DFT results

According to r2SCAN meta-GGA, Ir₃RuLa₂As₄ in #115 has a mean Bader atomic volume of lanthanum of 20.2 Å3, a mean Bader atomic volume of ruthenium of 18.2 Å3, a mean Bader atomic volume of iridium of 20.6 Å3 and a mean Bader atomic volume of arsenic of 16.4 Å3.
At the r2SCAN meta-GGA level, Hf₄SiN₂ in #63 shows an ε′(633 nm) of 0.65 and an ε″(633 nm) of 19.
At the r2SCAN meta-GGA level, Sm₅Ge₃C in #193 shows a minimum samarium–carbon bond distance d_min of 2.55 angstrom and a minimum samarium–germanium bond distance d_min of 3.09 angstrom.
According to HSE06 hybrid DFT, X2-Sc₂SiO₅ has a computed bandgap energy of 6.43 eV.